DFT results

Ce3Pr4PmN8 (No. 166) | DFT-r2SCAN | net magnetization M excluding the 4f moments of praseodymium and promethium: 0.00 μB per formula unit